HSE06 hybrid DFT run on an O vacancy with added Cl near the interface of amorphous Al2O3 on amorphous In3GaZn2O8, 0.4 Å into the amorphous Al2O3 from interface 1 (remark: one site in one model; a lower structure may be missing; not checked against measurements) finished: Eb(Cl) at EF = EV of a-In3GaZn2O8 (vs. free Cl atom, Eb > 0 means bound) = -0.03 eV, binding energy of Cl relative to a free Cl atom (positive if bound), Fermi level at midgap of amorphous In3GaZn2O8 = 1.10 eV, energy required to remove the Cl atom to a free atom, with the Fermi level at the CBM of amorphous In3GaZn2O8 = 2.23 eV
r2SCAN meta-GGA run on Ga dangling bond (backed by three As) with added Cl near the interface of Al2O3 on In0.5Ga0.5As(110), depth 0.8 Å in In0.5Ga0.5As, interface 2 = lower (110) In0.5Ga0.5As face meeting Al2O3 (remark: one site in one model; the site was built around H, so may be tight; a lower structure may be missing; the passivant also bonds to other atoms; includes a wider rearrangement of the stack; not checked against measurements) finished: binding energy of Cl relative to a free Cl atom (positive if bound), charge state 0 before and after binding = 4.89 eV, binding energy relative to an isolated Cl atom (positive if bound) with the Fermi level at the valence band maximum of In0.5Ga0.5As = 3.98 eV, binding energy relative to an isolated Cl atom with the Fermi level at midgap of In0.5Ga0.5As (positive = bound) = 4.07 eV, binding energy with respect to free atomic chlorine for a Fermi level at the In0.5Ga0.5As conduction-band edge (positive means favourable) = 4.17 eV
HSE06 hybrid DFT run on O vacancy with added Cl near the amorphous Al2O3/amorphous InGa3Zn2O8 interface, 0.3 angstroms inside the InGa3Zn2O8 (amorphous) from interface 1 (remark: one site in one model; includes a wider rearrangement of the stack; a lower structure may be missing; not checked against measurements) finished: Eb(Cl) at EF = EV of a-InGa3Zn2O8 (vs. free Cl atom, Eb > 0 means bound) = -0.45 eV, binding energy of Cl relative to a free Cl atom (positive if bound), Fermi level at midgap of amorphous InGa3Zn2O8 = 0.98 eV, energy required to remove the Cl atom to a free atom, with the Fermi level at the CBM of amorphous InGa3Zn2O8 = 2.41 eV
HSE06 hybrid DFT run on Si dangling bond (backed by two Ge and one O) with added Cl near the interface of HfO2/SiO2 on Si0.75Ge0.25(001) strained to Si, depth 0.4 Å in Si0.75Ge0.25, interface 4 = lower (001) Si0.75Ge0.25 face meeting SiO2 (remark: one site in one model; the site was built around H, so may be tight; a lower structure may be missing; not checked against measurements) finished: binding energy of Cl relative to a free Cl atom (positive if bound), charge state 0 before and after binding = 4.35 eV, binding energy relative to an isolated Cl atom (positive if bound) with the Fermi level at the valence band maximum of Si0.75Ge0.25 = 4.35 eV, binding energy relative to an isolated Cl atom with the Fermi level at midgap of Si0.75Ge0.25 (positive = bound) = 4.35 eV, binding energy with respect to free atomic chlorine for a Fermi level at the Si0.75Ge0.25 conduction-band edge (positive means favourable) = 4.13 eV